Computed values

trigonal Mg2Pd3Sn intermetallic (space group P-3m1), (10-10) facet, 15.6 Å thick film | HSE06 hybrid DFT | density of states N(E) averaged over approximately E_F ± 0.2 eV: 0.311 states/eV per atom
monoclinic Mn6Cu5AuGa6 intermetallic (space group C2/m), close dopant pair | HSE06 hybrid DFT | density of states N(E) averaged over approximately E_F ± 0.4 eV: 0.312 states/eV per atom | DOS spin polarization near E_F: -49.23 % | total spin moment m_s of the cell: 45.87 Bohr magnetons | largest atomic spin magnetic moment: 4.104 Bohr magnetons
LiN3 (space group R-3m), (11-20) surface, 4.9 Å film | r2SCAN meta-GGA | mean NN distance: 1.390 Å | slab thickness between the outermost nuclei: 3.325 Å | minimum atomic pair distance r_min: 1.174 Å
K2NiF4-type K2CoF4 (space group I4/mmm), (001) surface, 13.0 Å film | r2SCAN meta-GGA | mean NN distance: 2.205 Å | slab thickness between the outermost nuclei: 10.53 Å | minimum atomic pair distance r_min: 1.998 Å
tetragonal Ti2NbAl5 intermetallic (space group I4/mmm), (100) facet, 7.8 Å thick film | GGA-PBEsol | surface energy per unit area: 1.85 J m⁻²
orthorhombic barium iron nickel phosphide (BaFeNiP2) (space group Imm2), point defect Eu_Ba, 1 of 6 replaced | HSE06 hybrid DFT (remark: doubtful: it includes the strain energy of another functional's geometry) | substitution energy E_sub: 0.21 eV
AgIn5 intermetallic, slab cut parallel to the (010) plane, ca. 13 Å thick, outermost indium exchanged for gallium | optB88-vdW | WF: 4.46 eV
tetragonal strontium ruthenium cobalt arsenide (SrRuCoAs2) (space group I-4m2), point defect K_Sr, 1 of 5 replaced | r2SCAN meta-GGA | substitution energy E_sub: 1.11 eV
trigonal Au2In6Sn intermetallic (space group P-3m1), (10-10) facet, 8.0 Å thick film | GGA-PBEsol | WF: 4.11 eV
tetragonal Y2CoZn intermetallic (space group P4/mmm), point defect Co_Zn^×, simulation box of 32 atoms | r2SCAN meta-GGA | average outward relaxation of the first-neighbor shell around the defect: -0.035 Å | maximum host-atom displacement: 0.066 Å
trigonal mercury antimonide (HgSb2) (space group P-3m1), point defect Va_Hg^×, supercell of 27 atoms, under antimony-rich conditions | GGA-PBEsol | ΔE_f: 0.41 eV
cubic Pd3In7 intermetallic (space group Im-3m) | optPBE-vdW | density of states N(E) averaged over approximately E_F ± 0.4 eV: 0.236 states/eV per atom
CaAu3Sn3 (space group P21/m), (010) surface, 7.0 Å film | HSE06 hybrid DFT | calculated E_g: 0.00 eV
orthorhombic TiCaO3 (space group Pnma), point defect Y_Ca, 1 of 8 replaced | HSE06 hybrid DFT (remark: doubtful: it includes the strain energy of another functional's geometry) | substitution energy E_sub: -0.77 eV
tetragonal Ti2Pt intermetallic (space group I4/mmm), (100) facet, 7.8 Å thick film | PET-MAD-S 1.6 (machine-learned potential) | surface energy per unit area: 2.49 J m⁻²
K2AuAgO4 (space group Pm), Hg substituting for Ag, 1 in 4 | rMS-RPBEl | total spin moment m_s of the cell: 0.999 Bohr magnetons | largest atomic spin magnetic moment: 0.200 Bohr magnetons
MgZn5SSe5 (space group Cm), Ga substituting for Zn (site 1 of 5), 1 in 15 | GGA-PBEsol | calculated largest E_g near the Fermi energy: 1.276 eV | calculated energy gap between occupied and unoccupied states: 0.000 eV
CaInF6, (001) film, about 13 Å thick | HSE06 hybrid DFT | calculated E_g: 0.00 eV
orthorhombic AgCuAu2Sn2 intermetallic (space group Cmme), (110) facet, 8.0 Å thick film | r²SCAN+SOC | WF: 4.54 eV
trigonal RhCoNiAl3 intermetallic (space group P3m1) | GGA-PBEsol | lattice parameter along the a axis: 4.092 Å | c lattice constant: 5.027 Å
monoclinic K2HSBr (space group P2_1/m), (010) facet, 9.6 Å thick film | GGA-PBEsol | surface energy per unit area: 0.22 J m⁻²
Sn7Ge9 (space group P1) | r2SCAN meta-GGA | lattice parameter along the a axis: 4.289 Å | unit-cell parameter b: 7.422 Å | c lattice constant: 14.74 Å
RhPt3 (space group R-3m), (11-20) surface, 4.1 Å film | HSE06 hybrid DFT | calculated E_g: 0.00 eV
Mg2Pt3Ga2 (space group R-3m), neutral Pt-on-Mg antisite, 28-atom cell, from the pure elements | HSE06 hybrid DFT (remark: doubtful: it includes the strain energy of another functional's geometry) | ΔE_f: 1.22 eV